Simulation summary

Q: What does PBE+D3(BJ) give for CdSe (cadmium selenide) (P3₂21, trigonal)?
A: The shear modulus (Hill average) is 17.05 GPa, the Young's modulus (Hill average) is 40.82 GPa, the elastic constant C11 is 40.06 GPa, the elastic constant C12 is 3.41 GPa and the elastic constant C13 is 14.80 GPa.
Measurements on CdSe (P63mc) find a shear modulus of 15.3 GPa and a Young's modulus of 50 GPa.

Q: What does r2SCAN+rVV10 give for PbCdTi₂ (Pmmm, orthorhombic) (-1.5% (001) biaxial strain)?
A: The density of states within about 0.2 eV of the Fermi level is 0.707 states/eV per atom, the mean Fermi velocity is 3.343 10⁵ m/s, the energy relative to the unstrained cell is 5.322 meV/atom and the mean in-plane stress, positive in tension is -2.966 GPa.

Q: What does r2SCAN give for PdTiSi₂ (Pmc2₁, orthorhombic) (uniaxial strain ε = -2.4% along [001])?
A: The density of states within about 0.2 eV of the Fermi level is 0.371 states/eV per atom, the energy relative to the unstrained cell is 2.364 meV/atom and the uniaxial stress, positive in tension is -2.305 GPa.

Q: What does PBEsol give for VMnSi₂ (P2₁, monoclinic) (-3.6% axial strain along [010] at fixed cross-section)?
A: The mean distance to the nearest neighbour is 2.287 Å, the shortest distance from Si to its first shell of neighbours is 2.218 Å and the longest distance from Si to its first shell of neighbours is 2.909 Å.